Simulation summary

Experiment gives GaP0.2As0.8 (alloy, F-43m) a band gap of 1.65 eV (300 K, direct, electroreflectance). Within PBE, ordered GaP0.2As0.8 (I-4) is found to have a computed VBM–CBM gap of 1.16 eV.
Experimentally, unstrained CuCl (phase not stated) has a band gap of 3.4 eV (4.2 K, direct). Within PBE+D4, CuCl (P63mc) (lattice parameters set to CuBr values) is found to have a computed VBM–CBM gap of 0.29 eV.
BaSrHf2O6 (Fm-3m) (biaxially strained by -3% in the (001) plane) was studied in HSE06@PBE, where its computed VBM–CBM gap equals 5.40 eV.
Within PBE, ordered In0.5Al0.5Sb (Cm) (uniaxial strain ε = +2% along [001]) is found to have a computed VBM–CBM gap of 0.43 eV.
KScHf2O6 (Amm2) was studied in WC, where its computed VBM–CBM gap equals 3.45 eV.
Na2NbSbO6 (R-3) (R-3 chemical order, 100% hetero-pairs) was studied in PBE, where its computed VBM–CBM gap equals 2.58 eV.
Experimentally, unstrained CdS (P63mc) has a band gap of 2.4 eV (295 K). Within GW (G₀W₀@PBE), CdS (F-43m) (lattice parameters set to CdSe values) is found to have a computed VBM–CBM gap of 1.35 eV.
Measurements on unstrained AlN (wurtzite, P63mc) find a band gap of 6.28 eV (300 K). Within GW (G₀W₀@PBEsol), wurtzite AlN (biaxially strained by -0.75% in the (0001) plane) is found to have a computed VBM–CBM gap of 5.93 eV.
Within GW (G₀W₀@PBE), ordered Sn0.5Si0.5O2 (Cmmm) (biaxially strained by +2.4% in the (010) plane) is found to have a computed VBM–CBM gap of 3.41 eV.
Within LDA, TaNbVN3 (P3m1) (uniaxial strain ε = -1.5% along [0001]) is found to have a computed VBM–CBM gap of 0.00 eV.
Within PBE0@PBE, AgHgAsTe3 (Cc) is found to have a computed VBM–CBM gap of 2.02 eV.
In the lab, unstrained SiC (4H, P63mc) shows a band gap of 3.25 eV (300 K). 4H-SiC (P63mc) (-1.5% biaxial strain in the (0001) plane) was studied in PBE+D3, where its computed VBM–CBM gap equals 2.16 eV.